DFT results

Formula & Symmetry & Theory & Static birefringence Δn (IPA) & Static refractive index in the independent-particle approximation \\
\hline
Al1 Ca3 Sb3 & Pnma & r²SCAN+rVV10 with independent particles and HSE06's gap, at long wavelengths & 0.063 & 3.23 \\
ordered Mg$_{0.75}$Zn$_{0.25}$Te & I$\bar{4}$2m & r²SCAN+rVV10 with independent particles and G0W0's gap, at long wavelengths & 0.000 & 2.27 \\